Calculated properties

transition-state theory on optB88-vdW//r2SCAN+rVV10 (no better than guessing on published processes) run on disordered RuO2 layer on Ru(0001), with 3.8 OH per nm² (a model of ruthenium's native oxide) versus amorphous SiO2 with 4.1 OH per nm², initial uptake of MoCl5 after the inhibitor bis(dimethylamino)dimethylsilane (100 Pa; a layer with a one-molecule gap in each cell wherever it stays), precursor partial pressure 10 Pa (remark: r2SCAN+rVV10 missed its lab check on sticking probabilities; first steps on ideal surfaces, not a film's selectivity; one patch of a glass that a learned potential made; the slab has a lower form; this approach missed its lab check on selectivity; uptake on oxidised Ru is rough) finished: log₁₀ of the uptake selectivity ratio, oxidized Ru over SiO₂, at 250 °C = 4.1